With HSE, we obtain for RhCoNi2Pt2 (Cm) a total magnetic moment per atom of 0.97 μB/atom.
With PBE+U, we obtain for K2Fe2Si2O7 (P-31m) a total magnetic moment per atom of 0.61 μB/atom.